Calculated properties

## wz-CdSe (P6_3mc) with 2.78% Cl substitution on the Se sublattice, 4.9×10²⁰ cm⁻³, periodic array of neutral dopants, at the undoped r2SCAN+rVV10 lattice, no spin-orbit coupling
r2SCAN results
remark: the same calculation in HSE06 missed its lab check
rigid-band blue shift of the absorption edge of the undoped host at the same electron density: 1.240 eV
optical mass for the same number of electrons added to the frozen bands of the undoped host: 0.333 m0
unscreened plasma energy Ep for an equal density of conduction electrons in the frozen band structure of the undoped crystal: 1.42 eV